Calculated properties

Q: What does PBE give for ZnCdTi2C2Se2 (space group Pmm2) (1 + 1 superlattice)?
A: The density ρ is 5.011 g/cc, the average nearest-neighbor distance is 2.163 Å, the unit-cell edge length a is 3.535 Å, the b lattice parameter is 7.675 Å, the c is 5.563 Å and the mean Cd–neighbor distance (2 nearest neighbors) is 2.262 Å.